DFT results

| Formula | Symmetry | System | Functional | Magnetization M [μB per atom] |
|---|---|---|---|---|
| MnFe2Ni | P4/mmm | +1.6% biaxial strain in the (001) plane | HSE06 | 2.45 |
| cesium sodium manganese hydride (Cs2NaMnH6) | P-3m1 | spin spiral, turn angle 120° | PBEsol | 0.00 |
| lead copper platinum oxide (PbCuPt2O6) | Cmmm | in the PbPdPt2O6 lattice | PBEsol | 0.05 |
| Bi2RuCoO6 | C2/m | - | HSE06 | 0.20 |